We ran the Boltzmann equation for a metal (r2SCAN, scaled by Ziman's formula, with PBEsol's spin-orbit correction) on Ta2MoS6 [Cm] and found that its Ziman resistivity ρ$_{e}$-ph at T = 77 K (r²SCAN plus SOC correction, if any) is 36.74 μΩ-cm.
We ran r2SCAN+rVV10 on monoclinic SbAs$_{3}$Te$_{6}$ [P2$_{1}$/m] and found that its ρ$_{calc}$ is 5.88 g/cc, its E$_{compound}$ − E$_{competing}$ phases is 31 meV/atom and its cohesive energy E$_{c}$ is 2.69 eV/atom.
When Cu2ZnSiSe3S [Cm] is calculated with DFT (r2SCAN), the r2SCAN phonon thermal conductivity in the a direction at room temperature from Boltzmann transport theory is 5.29 W/m-K, the κ$_{lat}$,b (300 K, BTE, r2SCAN) is 5.25 W/m-K, the c-axis κ$_{lat}$ at room temperature from first-principles Boltzmann transport (r²SCAN) is 5.24 W/m-K, the phonon mean free path at 50% cumulative lattice thermal conductivity at room temperature (BTE, r2SCAN) is 163.4 nm, the direction-averaged phonon thermal conductivity of the isotopically pure crystal at room temperature from the Boltzmann transport equation with r2SCAN is 5.35 W/m-K and the four-phonon scattering rate of heat-carrying phonons normalized to their total rate at room temperature (Boltzmann equation, r2SCAN functional) is 11.4 %.
We ran DFT (r2SCAN) on a (112) slab of tetragonal TiCuSiAs [P4/nmm] and found that its WF is 4.61 eV.